First-principles data

Q: What does GGA-PBEsol give for Li substituting for Ge (site 2 of 2) in Ge2ZrTiO6 (space group R3m) (1 in 6) (remark: doubtful)?
A: The net μ_spin per cell is 0.125 μ_B and the maximum local spin moment is 0.030 μ_B.

Task: estimate the r²SCAN result for Hg substituting for Zn in ScPt6Zn (space group P4/mmm) (1 in 4).
Answer: ΔE_sub 1.60 eV